First-principles data

When the (100) face of ZrSe₂ [No. 14] (12.8-Å-thick slab) is calculated with GGA-PBEsol, the surface formation energy is 0.5 J/m².
When a (100) film of TaAl3 (about 8 Å thick, with Cu for the outermost Al) is calculated with GGA-PBE, the average nearest-neighbor distance is 2.621 angstrom, the separation of the outermost nuclei along the surface normal is 5.540 angstrom and the nearest-neighbor distance between a substituted site and the rest of the film is 2.601 angstrom.
We ran GGA-PBE on GaAlO₃ [No. 167] and found that its V/N is 10 Å³/atom.
When a sheet of ScGe2SbSe5 [P3m1] (1 layer) is calculated with HSE06 (remark: doubtful), the electron affinity χ is 4.1 eV.
We ran GGA-PBE on an Al atom occupying a Sn lattice site (next to 4 S and 2 Te) in ordered SnS₁.₅Te₀.₅ [No. 46] (sublattice concentration 1/8) and found that its substitution energy E_sub is -1.2 eV.
We ran r²SCAN on the (110) face of WNi [No. 123] (9.3-Å-thick slab) and found that its average nearest-neighbor distance is 2.553 angstrom, its vertical distance between the film's topmost and bottommost nuclei is 7.366 angstrom and its shortest interatomic distance d_min is 2.500 angstrom.
We ran PET-MAD-S 1.6+D3(BJ) (machine-learned potential) on HfSeS [C2/m] and found that its mixing energy relative to HfS₂ and HfSe₂ in the P-3m1 structure is 2.415 meV atom⁻¹.
We ran GGA-PBE on the (100) surface of Sc5GaN6 [C2/m] (6.8 Å film) and found that its theoretical lowest direct bandgap is 0.646 eV.